Simulation summary

PBEsol run on L21 MgNi2Sb(1 1 0) slab, film thickness 10.8 Å finished: surface formation energy = 0.9 J/m²